Calculated properties

compound; symmetry; case; functional; remark; result
hafnon (hafnium orthosilicate); -; complex formed by P incorporated on the Si sublattice and P incorporated on the Si sublattice, charge +1, spin 1/2, about C1 symmetry, nucleus: O with 1 P at 1.60 Å and 2 Hf at 2.23 to 2.29 Å, 1.6 Å from the atom with the most spin; DD-PBE0 on HSE06 geometries; this charge is never the stable one; "a_iso(¹⁷O) -20.6 MHz; ¹⁷O anisotropic HFCC A_aniso (A∥ = A_iso + 2A_aniso) -4.61 MHz; ¹⁷O quadrupolar coupling constant CQ -5.94 MHz; atomic spin population (Voronoi partitioning) 0.028 electrons"
monoclinic zirconium oxide; P21/c; complex formed by Ga incorporated on the Zr sublattice and Cl incorporated on the O sublattice, charge +1, spin 1/2, on the O site with 3 Zr at a mean 2.09 Å, about C1 symmetry, nucleus: O with 2 Zr at 2.05 to 2.11 Å and 1 O at 2.26 Å, with the most spin; PBEsol on HSE06 geometries; this charge is never the stable one; "a_iso(¹⁷O) -31.5 MHz; ¹⁷O anisotropic HFCC A_aniso (A∥ = A_iso + 2A_aniso) -78.3 MHz; ¹⁷O quadrupolar coupling constant CQ -8.34 MHz; atomic spin population (Voronoi partitioning) 0.514 electrons"
m-hafnium dioxide; -; complex formed by Lu incorporated on the Hf sublattice and F incorporated on the O sublattice, charge +1, spin 1/2, on the O site with 3 Hf at a mean 2.08 Å, about C1 symmetry, nucleus: O with 3 Hf at 2.04 to 2.16 Å, 2.83 Å from the atom with the most spin; r2SCAN on HSE06 geometries; in a test radical the isotropic part was over 25% off the all-electron value; "a_iso(¹⁷O) -7.92 MHz; ¹⁷O anisotropic HFCC A_aniso (A∥ = A_iso + 2A_aniso) -8.26 MHz"
α-aluminium oxide; R-3c; complex formed by the Cu interstitial and Zn incorporated on the Al sublattice, charge +1, spin 1/2, about C1 symmetry, nucleus: O with 4 Al at 1.91 to 2.10 Å and 1 Cu at 1.97 Å, 1.97 Å from the atom with the most spin; r2SCAN on HSE06 geometries; in a test radical the isotropic part was over 25% off the all-electron value; "a_iso(¹⁷O) -32.5 MHz; ¹⁷O anisotropic HFCC A_aniso (A∥ = A_iso + 2A_aniso) -14.7 MHz"